Calculated properties

Formula & Symmetry & Case & Theory & Result \\
\hline
SmLaRh2Ni2 & Imm2 & - & PET-OMat-S (machine-learned potential) & lowest optical phonon at the zone centre (negative if imaginary) 83.72 cm⁻¹ \\
Y$_{2}$MnFePb$_{2}$ & P$\bar{4}$m2, No. 115 & - & RPBE & density of states at the Fermi level 0.855 states/eV per atom; spin polarisation near the Fermi level -61.03 %; largest spin moment on one atom 3.794 μB \\
Ag$_{2}$CoCrO$_{4}$ & C2/m, No. 12 & - & PBE+U & largest spin moment on one atom 2.940 μB \\
TaMo & Cmmm, No. 65 & (100) in-plane biaxial strain of +2.25% & LDA & density of states within about 0.2 eV of the Fermi level 0.750 states/eV per atom; mean Fermi velocity 6.363 10⁵ m/s \\